* zirconium cobalt hydride (ZrCoH3) [Cmcm], FM: DFT (PBE) density of states within about 0.2 eV of the Fermi level 0.407 states/eV per atom, spin polarisation near the Fermi level 5.58 %, largest spin moment on one atom 0.509 μB
* NiAu2CdZn4 [R-3m]: DFT (PBEsol) density of states within about 0.2 eV of the Fermi level 0.312 states/eV per atom
* ditantalum hydride (Ta2H) [C2/m]: optB86b-vdW density of states within about 0.2 eV of the Fermi level 0.532 states/eV per atom, mean Fermi velocity 5.354 10⁵ m/s
* AlCu [P63/mmc], on the lattice of SnCu: DFT (PBE) density of states within about 0.2 eV of the Fermi level 0.533 states/eV per atom, mean Fermi velocity 8.735 10⁵ m/s
* AgNiAsBr [R3m], P = 6 GPa: PBE+SOC density of states within about 0.2 eV of the Fermi level 0.603 states/eV per atom, mean Fermi velocity 3.492 10⁵ m/s
* SrTi2HfO6 [R32], P = 6 GPa: BLYP density of states within about 0.2 eV of the Fermi level 0.428 states/eV per atom, spin polarisation near the Fermi level 39.80 %, largest spin moment on one atom 0.536 μB
* nickel (Ni) [Im-3m], P = 2.5 GPa: r2SCAN meta-GGA density of states within about 0.2 eV of the Fermi level 1.653 states/eV per atom, mean Fermi velocity 3.231 10⁵ m/s
* TiW3 [C2/m], +1% strain applied along the [010] axis: r2SCAN meta-GGA density of states within about 0.2 eV of the Fermi level 0.689 states/eV per atom, energy relative to the unstrained cell 1.182 meV/atom, uniaxial stress, positive in tension 2.377 GPa
* SnCdTe2 [R-3m], at 3 GPa: DFT-LDA density of states within about 0.2 eV of the Fermi level 0.291 states/eV per atom, mean Fermi velocity 7.633 10⁵ m/s
* Ag2Ga2Se3Te [P3m1]: PBE+D3(BJ) density of states within about 0.2 eV of the Fermi level 0.749 states/eV per atom
* AuCuSnSb [P3m1]: DFT (PBEsol) density of states within about 0.2 eV of the Fermi level 0.416 states/eV per atom, mean Fermi velocity 8.004 10⁵ m/s
* SnCuO2 [P4mm]: PBE+D3(BJ) density of states within about 0.2 eV of the Fermi level 0.440 states/eV per atom, mean Fermi velocity 3.327 10⁵ m/s